{"formula": "Br6CsMoTl", "sg": "P-31c", "xc": "r2SCAN+U+rVV10", "mean Bader charge on cesium atoms [e]": 0.88, "mean Bader charge on thallium atoms [e]": 0.87, "mean Bader charge on molybdenum atoms [e]": 1.58, "mean Bader charge on bromine atoms [e]": -0.55}